Simulation summary

When a neutral Ga-on-P antisite (site 1 of 5) in Ga6P5Sb (P3m1) (48-atom cell, from the pure elements) is calculated with r2SCAN (remark: doubtful), the formation energy is 1.58 eV.
We ran HISS on double perovskite RuNiLa2O6 (010) (film thickness 8.5 Å) and found that its EA is 3.33 eV.
When Na3Ce2C4O12F (P63/mmc) is calculated with PBEsol, the E_f is -2.18 eV/atom.
When tetragonal ZrRb2Cl4Br2 (I4/m) is calculated with PBEsol, the E_f is -1.94 eV/atom.
We ran MVS on hexagonal Al2AgPtTi2 (11-20) (P-6m2) (film thickness 4.4 Å) and found that its density of electronic states g(E) within roughly 0.2 eV on either side of the Fermi level is 1.124 states/eV per atom.
When Sr2AgPdNi2Au6 (C2) is calculated with BEEF-vdW (remark: doubtful: it includes the strain energy of another functional's geometry), the Sr2AgPdAu8–Sr2AgPdNi8 mixing energy (P-6m2 endmembers as reference) is -11.34 meV per atom.
When TmNi2P2 (I4/mmm) is calculated with vdW-DF-cx+U+SOC, the net spin moment is 0.23 μB/atom.
When orthorhombic Al4Pt3Pd3Ca2 (Cmmm) is calculated with HSEsol, the theoretical Eg is 0.00 eV.
We ran GLLB-SC on orthorhombic ordered Sn1.5Ge1.5N4 (Imm2) and found that its directionally averaged hole effective mass (harmonic mean) is 0.611 m_0.
When the (001) surface of Mg2Ir3Zn6 (C2/m) (9.5 Å film) is calculated with r2SCAN+SOC, the E_surf is 1.51 J/m2.
When the (110) surface of ScNi2Al (Fm-3m) (8.5 Å film) is calculated with r2SCAN, the mean nearest-neighbour (NN) spacing is 2.500 angstrom, the vertical distance between the film's topmost and bottommost nuclei is 6.688 angstrom and the shortest nearest-neighbor distance is 2.448 angstrom.
When monoclinic ordered Ag2Sn0.5Si0.5STe2 (Cm) is calculated with r2SCAN+D3(BJ), the absorption edge at α = 10 μm⁻¹ is 1.119 eV, the R(589 nm) is 28.20 %, the real refractive index (589 nm) is 3.122, the k (589 nm) is 0.635, the real refractive index (193 nm) is 1.767 and the k (193 nm) is 1.756.
We ran PBEsol on monoclinic NiRb4O4 (C2/m) and found that its polycrystalline longitudinal sound velocity is 3.352 km s⁻¹, its transverse wave speed cT in a polycrystalline solid is 1.849 km s⁻¹ and its Debye temperature (elastic) is 227.8 K.
When orthorhombic PdLa2As (110) (Cmcm) (film thickness 8.1 Å) is calculated with HSE06 (remark: doubtful: it includes the strain energy of another functional's geometry), the E_surf is 1.06 J/m2.
When a sheet of TaSSe (R3m) (1 layer) is calculated with rev-vdW-DF2 (remark: doubtful), the E_vac − EF is 5.91 eV.
We ran r2SCAN+D3(BJ) on Ga substituting for Al (6-fold site) in Ca2Al2O5 (Ima2) (1 in 8) and found that its theoretical largest eigenvalue gap in the neighborhood of the Fermi level is 4.231 eV and its theoretical occupied-unoccupied gap is 4.231 eV.
When a neutral Mg-on-Pt antisite defect in orthorhombic Bi2Pt2HfMg (Fdd2) (cell size N_atoms = 24) is calculated with HSE06, the theoretical occupied-unoccupied gap is 0.000 eV.
We ran PBEsol on RbAuS2 (Cmcm) (remark: without LO-TO splitting) and found that its top zone-centre optical mode is 349 cm^-1.
When Ge-site Pb in hexagonal Ni2Ge (P6_3/mmc) (site fraction 1/12) is calculated with PBEsol, the density of electronic states g(E) within roughly 0.4 eV on either side of the Fermi level is 0.575 states/eV per atom.
When a neutral interstitial B atom in orthorhombic PtRh2Zr5 (Fmmm) (cell size N_atoms = 32) is calculated with PBEsol, the density of electronic states g(E) within roughly 0.4 eV on either side of the Fermi level is 1.097 states/eV per atom.
When a neutral Pd-on-Mg antisite defect (site 1 of 3) in trigonal Pd3Mg2Sb (P-3m1) (36-atom supercell, referenced to the pure elements) is calculated with vdW-DF2 (remark: doubtful: it includes the strain energy of another functional's geometry), the formation energy is 0.88 eV.
When orthorhombic SnBi2O5 (Cmc2_1) is calculated with GW (G0W0@HSE06), the absorption edge at α = 10 μm⁻¹ is 4.587 eV, the R(589 nm) is 13.81 %, the real refractive index (589 nm) is 2.183, the k (589 nm) is 0.000, the real refractive index (193 nm) is 2.484 and the k (193 nm) is 1.183.
We ran LAK on Mo-site Pb in D019 Ir3Mo (site fraction 1/6) (remark: doubtful: it includes the strain energy of another functional's geometry) and found that its substitution energy is 3.38 eV.
We ran HSE06 on a neutral Te interstitial in monoclinic ordered Cd0.8Zn0.2Se0.8Te0.2 (Cm) (30-atom supercell, referenced to the pure elements) (remark: doubtful: it includes the strain energy of another functional's geometry) and found that its formation energy is 2.01 eV.